Calculated properties

Sc3InGa4O12 [C2/m]
functional: HSE06 hybrid DFT
mean distance from In to its 6 nearest neighbours: 2.185 Å
mean distance from Sc to its 6 nearest neighbours: 2.139 Å

ordered In0.4Ga0.2Al0.4As [No. 12]
functional: r2SCAN meta-GGA
mean distance from In to its 6 nearest neighbours: 2.821 Å
mean distance from Ga to its 6 nearest neighbours: 2.718 Å

Ag2InGaGeO6 [C2]
functional: r2SCAN meta-GGA
mean distance from In to its 6 nearest neighbours: 2.164 Å
mean distance from Ga to its 6 nearest neighbours: 2.016 Å

Bi2InO6Y [No. 7]
functional: r2SCAN meta-GGA
mean distance from In to its 6 nearest neighbours: 2.202 Å
mean distance from Y to its 6 nearest neighbours: 2.275 Å

In5Se3Y4 [No. 12]
functional: r2SCAN meta-GGA
mean distance from In to its 6 nearest neighbours: 3.179 Å
mean distance from Y to its 6 nearest neighbours: 3.074 Å

Ag2In2GeO6 [C2/m]
functional: r2SCAN meta-GGA
mean distance from In to its 6 nearest neighbours: 2.184 Å

ordered WAl0.5In0.5O4 [No. 47]
functional: r2SCAN meta-GGA
mean distance from In to its 6 nearest neighbours: 2.130 Å

Hf8InGaC4Te2 [Imm2]
functional: r2SCAN meta-GGA
mean distance from In to its 6 nearest neighbours: 3.059 Å

La2InGaO6 [P21/c]
functional: HSE06 hybrid DFT
mean distance from In to its 6 nearest neighbours: 2.158 Å
mean distance from Ga to its 6 nearest neighbours: 2.006 Å

Bi2In2STe5 [P2/m]
functional: r²SCAN+D3(BJ)
mean distance from In to its 6 nearest neighbours: 2.977 Å

Ir4In3Sn3 [P2/m]
functional: r2SCAN meta-GGA
mean distance from In to its 6 nearest neighbours: 2.809 Å